Task: estimate the DFT (r2SCAN) result for Ge$_{2}$K$_{2}$O$_{7}$Zr [C2/c].
Answer: field gradient Vzz (K) 1.72 ×10²¹ V/m², field gradient's asymmetry (K) 0.16, quadrupole coupling size (K) 2.51 MHz, highest NQR line (K) 1.26 MHz, field gradient Vzz (Zr) -3.39 ×10²¹ V/m² and field gradient's asymmetry (Zr) 0.99

Task: estimate the DFT (r2SCAN) result for GaOSc$_{2}$Y [P4/mmm].
Answer: field gradient Vzz (Y) -2.36 ×10²¹ V/m², field gradient's asymmetry (Y) 0.00, field gradient Vzz (Sc) -3.64 ×10²¹ V/m², field gradient's asymmetry (Sc) 0.06, quadrupole coupling size (Sc) 19.3 MHz and highest NQR line (Sc) 4.14 MHz

Task: estimate the r2SCAN+rVV10 result for Br$_{7}$In$_{3}$Se [P3m1].
Answer: field gradient Vzz (In) -2.88 ×10²¹ V/m², field gradient's asymmetry (In) 0.00, quadrupole coupling size (In) 53.8 MHz, highest NQR line (In) 8.97 MHz, field gradient Vzz (Se) -6.26 ×10²¹ V/m² and field gradient's asymmetry (Se) 0.00

Task: estimate the DFT (r2SCAN) result for In$_{5}$NaS$_{8}$ [F$\bar{4}$3m].
Answer: field gradient Vzz (Na) 0.00 ×10²¹ V/m²

Task: estimate the DFT (r2SCAN) result for GaPPd$_{5}$ [P4/mmm].
Answer: field gradient Vzz (Ga) -0.36 ×10²¹ V/m², field gradient's asymmetry (Ga) 0.00, quadrupole coupling size (Ga) 1.51 MHz, highest NQR line (Ga) 0.754 MHz, field gradient Vzz (P) 0.06 ×10²¹ V/m² and field gradient's asymmetry (P) 0.00

Q: What does DFT (r2SCAN) give for InPdSr [Pnma]?
A: The field gradient Vzz (Sr) is 3.26 ×10²¹ V/m², the field gradient's asymmetry (Sr) is 0.04, the quadrupole coupling size (Sr) is 24.0 MHz, the highest NQR line (Sr) is 4.00 MHz, the field gradient Vzz (In) is -7.41 ×10²¹ V/m² and the field gradient's asymmetry (In) is 0.18.

Task: estimate the DFT (r2SCAN) result for Ga$_{2}$IrSc$_{3}$ [P4/mmm].
Answer: field gradient Vzz (Ga) 0.39 ×10²¹ V/m², field gradient's asymmetry (Ga) 0.00, quadrupole coupling size (Ga) 1.63 MHz and highest NQR line (Ga) 0.815 MHz

Q: What does DFT (r2SCAN) give for PdSSb [Pca2$_{1}$]?
A: The field gradient Vzz (Sb) is 20.4 ×10²¹ V/m², the field gradient's asymmetry (Sb) is 0.14, the quadrupole coupling size (Sb) is 268 MHz, the highest NQR line (Sb) is 80.0 MHz, the field gradient Vzz (S) is 6.02 ×10²¹ V/m² and the field gradient's asymmetry (S) is 0.39.